{"compound": "BeZnSe2", "space_group": "I-42d", "system": "(110) slab, 7.8 Å film", "method": "PBE", "surface energy γ [J/m²]": 0.4}
{"compound": "ε-Cu3Sb", "space_group": "Pmmn", "system": "(100) slab, 8.6 Å film", "method": "r2SCAN", "surface energy γ [J/m²]": 0.8}
{"compound": "Hf3TiC4", "space_group": "R-3m", "system": "(11-20) slab, 8.0 Å film", "method": "PBE", "remark": "doubtful: it includes the strain energy of another functional's geometry", "surface energy γ [J/m²]": 3.6}
{"compound": "Rb2BrI", "space_group": "P4/mmm", "system": "(110) slab, 10.6 Å film", "method": "PBE+D4", "remark": "doubtful: it includes the strain energy of another functional's geometry", "surface energy γ [J/m²]": 0.1}
{"compound": "Ga2NP", "space_group": "P3m1", "system": "(11-20) slab, 5.3 Å film", "method": "PBEsol", "surface energy γ [J/m²]": 0.7}
{"compound": "SnGeTe2", "space_group": "Cm", "system": "(010) slab, 8.6 Å film", "method": "LDA", "remark": "doubtful: it includes the strain energy of another functional's geometry", "surface energy γ [J/m²]": 0.4}
{"compound": "rutile SnO2", "system": "(001) slab, 6.5 Å film", "method": "PBE", "surface energy γ [J/m²]": 1.6}
{"compound": "Ni2AuAlSb2", "space_group": "R3m", "system": "(11-20) slab, 8.3 Å film", "method": "MACE-MPA-0 (machine-learned potential)", "surface energy γ [J/m²]": 0.8}
{"compound": "Ge3SSeTe", "space_group": "Cm", "system": "(010) slab, 7.9 Å film", "method": "SCAN", "remark": "doubtful: it includes the strain energy of another functional's geometry", "surface energy γ [J/m²]": 0.2}
{"compound": "GaAlN2", "space_group": "P3m1", "system": "(11-20) slab, 4.7 Å film", "method": "PET-OMat-S (machine-learned potential)", "surface energy γ [J/m²]": 2.0}
{"compound": "Ta2WMoN4", "space_group": "Cm", "system": "(010) surface, 6.1 Å film", "method": "BLYP", "remark": "doubtful: it includes the strain energy of another functional's geometry", "surface energy γ [J/m²]": 0.8}
{"compound": "BiSb", "space_group": "R3m", "system": "(11-20) surface, 11.2 Å film", "method": "PBEsol", "remark": "doubtful: it includes the strain energy of another functional's geometry", "surface energy γ [J/m²]": 0.5}